DFT results

aluminium nitride (P63mc, no. 186), ordered alloy with Sc on 1 of 6 Al sites, wurtzite, charge-neutral Al5ScN6 supercell, space group P31m, (10-10)[-12-10] shear, other stress components relaxed
functional: r²SCAN
elastic strain energy per atom at a shear strain of 21%: 131.0 meV atom⁻¹
elastic strain energy per atom at a shear strain of 22.3%: 144.5 meV atom⁻¹
elastic strain energy per atom at a shear strain of 24.5%: 166.3 meV atom⁻¹
elastic strain energy per atom at a shear strain of 28%: 200.0 meV atom⁻¹